DFT results

AlAs3Ga2 [Imm2, orthorhombic] was studied in GGA-PBEsol, where its frequency of the lowest Γ-point optical mode (negative values denote imaginary frequencies) equals 74.68 cm-1. GeSiC2 [P3m1] (+3.6% biaxial strain in the (11-20) plane) was studied in HSE, where its calculated minimum direct band gap equals 4.228 eV. O2Si [P1, triclinic] (-0.5% biaxial strain parallel to (001)) was studied in LDA (remark: doubtful), where its mh* (harmonic average over directions) equals 4.716 m0. Within GGA-PBEsol, As3Ga2In [I-4m2, tetragonal] (-1.2% biaxial strain parallel to (001)) is found to have an E_strain of 2.152 meV atom⁻¹ and a ⟨σ∥⟩ (tension positive) of -1.168 GPa. Within GGA-PBE, O6Si2Zr [C222, orthorhombic] (+3% biaxial strain parallel to (001)) is found to have an electron effective mass of 0.70 m0. Within GGA-PBE, Ti2PtPdSi2 [Pmn21] (+1% biaxial strain in the (100) plane) is found to have a cell volume per atom of 15 Å³ per atom. Within GGA-PBE, AlCNbTi [P3m1, trigonal] is found to have a density of states within about 0.4 eV of the Fermi energy of 0.365 states/eV per atom. PtNi3Si4 [R3] (+1.6% uniaxial strain along [0001]) was studied in LDA, where its cell volume per atom equals 12 Å³ per atom.